Simulation summary

Mo(111) with adsorbed cyclo-CCHCHCHCHCH by rev-vdW-DF2 => shortest C–Mo bond length between adsorbate and surface 2.13 Å, max. C-C bond length (adsorbate) 1.51 Å